Calculated properties

At the DFT (PBEsol) level, hcp Fe shows a Debye temperature from elastic constants of 714.9 K. Experimentally, Fe (Im-3m) has a Debye temperature of 453 K (calorimetric, fitted to heat capacity curve).